First-principles data

[r²SCAN] CrPd14Te (space group P4/mmm, no. 123), neutral point defect Te_Pd (site 3 of 5), 32-atom cell (remark: doubtful): net spin magnetisation per cell = 6.635 μB
[HSE] LaVN2 (space group P3_121, no. 152), (10-10) slab, 6.4 Å film: density of states N(E) averaged over approximately EF ± 0.2 eV = 0.252 states/eV per atom, spin polarisation near the Fermi level = 8.06 %, largest single-site spin moment (m_max) = 1.100 μB
[r²SCAN] Fr2MoOCl5 (space group I4mm, no. 107): V/N = 32 Å^3/atom
[HISS] Zr6Ti12O (space group R-3m): density of states N(E) averaged over approximately EF ± 0.4 eV = 0.632 states/eV per atom
[GGA-PBEsol] BaCu2Se2 (space group Pnma, no. 62), (001) slab, 21.3 Å film: mean nearest-neighbor separation = 2.555 Å, film thickness measured between the outermost atomic centers = 19.60 Å, shortest nearest-neighbor distance = 2.331 Å
[r2SCAN+rVV10] K2PbSn2Se4 (space group C2/m, no. 12), (010) slab, 4.2 Å film: ionisation energy = 4.9 eV
[mTASK] potassium trichloride (KCl3) (space group P-1, no. 2), (001) slab, 7.6 Å film: calculated minimum direct band gap = 3.792 eV
[GGA-PBEsol] B2 ScZn (space group Pm-3m, no. 221), neutral point defect Va_Zn, 32-atom cell, Sc-rich: E_form = 0.9 eV
[vdW-DF2] Sr2Pt2In (space group C2/c, no. 15), (010) slab, 11.9 Å film: calculated band gap = 0.0 eV
[HLE17] MgGaAlSe2Te2 (space group C2) (remark: doubtful): CBM effective mass = 0.40 m_e
[PET-OMat-S (machine-learned potential)] W2CoRuCu3Ni (space group C2/m, no. 12): bulk modulus B = 217 GPa
[GGA-PBEsol] ScIn (space group P4/mmm, no. 123), point defect Hf_Sc, 1 in 16: density of states N(E) averaged over approximately EF ± 0.4 eV = 0.872 states/eV per atom
[GGA-PBEsol] Y2MnPt3Ga4 (space group P-4m2, no. 115), neutral point defect Va_Y, 30-atom cell: avg. 1NN radial relaxation around the defect (+ outward, − inward) = -0.010 Å, largest displacement magnitude among host-lattice atoms = 0.105 Å
[r²SCAN] ScHf3Zn8 (space group P3m1), neutral Zn vacancy (site 4 of 4), 36-atom cell: avg. 1NN radial relaxation around the defect (+ outward, − inward) = -0.016 Å, largest displacement magnitude among host-lattice atoms = 0.122 Å
[HISS] Mo2N3 (space group Cm, no. 8), (010) slab, 17.1 Å film: ionisation energy = 4.3 eV
[HSE] KAgC2 (space group P4/mmm), (110) surface, 6.0 Å film: calculated band gap = 3.9 eV
[r²SCAN] SrHOI (space group C2/m, no. 12), neutral point defect Va_H, 32-atom cell, from the pure elements (remark: doubtful: it includes the strain energy of another functional's geometry): E_form = 2.9 eV
[MACE-MPA-0 (machine-learned potential)] Zr5S4 (space group I4/m, no. 87): elastic stiffness c44 = 43.72 GPa, highest zone-center phonon frequency of the computed cell = 282.4 cm⁻¹, Poisson's ratio (Voigt–Reuss–Hill average) = 0.320, longitudinal sound speed in the polycrystalline material = 5.016 km/s, transverse wave speed cT in a polycrystalline solid = 2.581 km/s, Debye characteristic temperature from elastic data = 314.5 K
[GGA-PBEsol] Ta2N (space group P-31m), Br substituting for N (site 1 of 2), 1 in 9: density of states N(E) averaged over approximately EF ± 0.4 eV = 0.525 states/eV per atom
[r²SCAN] calcium diselenite (CaSe2O5) (space group C2/c, no. 15) (remark: doubtful): hole effective mass (harmonic mean over directions) = 2.945 m_e
[r2SCAN+rVV10] CrN2 (space group P-6m2), (11-20) surface, 6.7 Å film (remark: doubtful): net magnetization = 0.3 μB/atom
[HSE] magnesium acetylide (MgC2) (space group P4_2/mnm, no. 136), (110) slab, 13.9 Å film: calculated band gap = 3.6 eV
[vdW-DF-C09] Zr4N (space group Pm-3m, no. 221), neutral point defect Va_N, 40-atom cell: density of states N(E) averaged over approximately EF ± 0.4 eV = 0.912 states/eV per atom
[r²SCAN] MoAl (space group Fd-3m), (001) surface, 4.6 Å film: mean nearest-neighbor separation = 2.677 Å, film thickness measured between the outermost atomic centers = 3.086 Å, shortest nearest-neighbor distance = 2.676 Å
[GAM] GaAl2C (space group P6_3/mmc, no. 194), (10-10) slab, 5.3 Å film (remark: doubtful: it includes the strain energy of another functional's geometry): E_surf = 1.5 J/m^2
[GGA-PBEsol] Hf2TiMoN2 (space group Amm2), O substituting for N (next to 4 Hf, 1 Mo and 1 Ti), 1 in 8: substitution energy = -1.0 eV
[HSE] NbPd5Zn (space group P4/mmm, no. 123), point defect Al_Zn, 1 in 4: substitution energy = -1.4 eV
[r²SCAN] Sr4Cu4Bi3Sb (space group Imm2, no. 44): density ρ = 6.865 g/cm^3, mean nearest-neighbor separation = 2.901 Å, unit-cell edge length a = 4.599 Å, unit-cell parameter b = 17.87 Å, lattice constant c = 7.967 Å, mean separation ⟨d⟩ between bismuth and its 3 closest neighbors = 2.671 Å
[r2SCAN+SOC] Ca2AuCu (space group P4/mmm), Ag substituting for Cu, 1 in 8: density of states N(E) averaged over approximately EF ± 0.4 eV = 0.589 states/eV per atom
[DFT-LDA] Ti2PtAl3 (space group Cmmm, no. 65): calculated band gap = 0.0 eV
[rev-vdW-DF2] LaIrNi2 (space group R3m, no. 160): density of states N(E) averaged over approximately EF ± 0.4 eV = 0.843 states/eV per atom
[GGA-PBEsol] Cr4InAlC2 (space group P-6m2): density of states N(E) averaged over approximately EF ± 0.4 eV = 0.927 states/eV per atom